Calculated properties

r2SCAN on r2SCAN+rVV10 geometries predicts that intact adsorbed BCl3 on bare Ru(0001) (coverage 0.99 per nm²) (remark: at best metastable, as a reacted form is lower) has a work function with the adsorbate of 4.76 eV.